At the DD-PBE0 level, interstitial O in amorphous In-Ga-Zn oxide (In:Ga:Zn = 4:1:1) (at a site where it rests at charge 0 as a peroxide ion, with O bonded to Ga at 1.94 Å, Zn at 2.11 Å, In at 2.47 Å, and O bonded to In at 2.25 Å, In at 2.29 Å) (remark: a learned potential made the glass; not checked against measurements, and a related check on crystals missed; a single hole may be bound too weakly; one site in one model) shows a transition level below conduction band (0/-1) of 1.14 eV, a transition level below conduction band (-1/-2) of 0.92 eV, a transition level above valence band (0/-1) of 1.84 eV and a transition level above valence band (-1/-2) of 2.06 eV. At the r2SCAN level, O_i in a-InGaZnO4 (quench rate 3 K/ps) (at a site where it rests at charge 0 as a peroxide ion, with O bonded to Zn at 1.97 Å, Ga at 2.11 Å, In at 2.29 Å, and O bonded to Zn at 2.08 Å, Zn at 2.14 Å, Fermi level at the conduction band minimum, against ½O2) (remark: a learned potential made the glass; not checked against measurements, and a related check on crystals missed; a single hole may be bound too weakly; one site in one model) shows a formation energy (charge -1) of 0.07 eV. According to DD-r²SCAN, an Os dopant on a Si site (Os_Si) in beta-Si3N4 (net spin 0 μB at charge 0 and 1 μB at charge -1) has a transition level above valence band (0/-1) of 3.93 eV and a transition level below conduction band (0/-1) of 3.02 eV. At the PBEsol + Boltzmann transport with a constant relaxation time level, ZrNbP (#62) (r2SCAN structure, axes b < a < c) (remark: the same calculation in r2SCAN missed its lab check on Hall coefficients for a constant mean free path) shows an ordinary weak-field Hall coefficient at 295 K (negative if electron-like) (field along a) of -2.68 ×10⁻¹⁰ m³/C, an ordinary weak-field Hall coefficient at 295 K (negative if electron-like) (field along b) of -6.71 ×10⁻¹⁰ m³/C, an ordinary weak-field Hall coefficient at 295 K (negative if electron-like) (field along c) of -7.35 ×10⁻¹⁰ m³/C and an ordinary weak-field Hall coefficient at 295 K (negative if electron-like) (averaged over directions) of -5.58 ×10⁻¹⁰ m³/C.